a-Ta2O5 slab with 4.7 surface OH per nm², tricarbonyl(trimethylenemethane)ruthenium adsorbed on a full inhibitor layer of acetic acid (bound by AcOH + OH* → C2H3O2* + H2O; 3.9 per nm²), 1.27 nm² of surface per supercell
functional: r²SCAN+rVV10
remark: one patch of a glass that a learned potential made; the slab has a lower form
shortest distance from the molecule's H to an inhibitor's C: 2.47 Å
height of the precursor's Ru above the undisturbed layer's top heavy atom: -1.0 Å
net Bader charge of the adsorbed molecule: 0.01 e